| compound | method | remark | 100 K thermal conductivity by the Allen-Feldman (AF) method [W m⁻¹ K⁻¹] | 150 K thermal conductivity by the Allen-Feldman (AF) method [W m⁻¹ K⁻¹] | 200 K thermal conductivity by the Allen-Feldman (AF) method [W m⁻¹ K⁻¹] | 250 K thermal conductivity by the Allen-Feldman (AF) method [W m⁻¹ K⁻¹] | 400 K thermal conductivity by the Allen-Feldman (AF) method [W m⁻¹ K⁻¹] | 500 K thermal conductivity by the Allen-Feldman (AF) method [W m⁻¹ K⁻¹] |
|---|---|---|---|---|---|---|---|---|
| glassy Bi0.61Al0.32Ge0.07O1.535 | r2SCAN+rVV10 | a learned potential made the glass; this method failed its lab check; its conductivities tend to be low | 0.279 | 0.372 | 0.438 | 0.484 | 0.556 | 0.578 |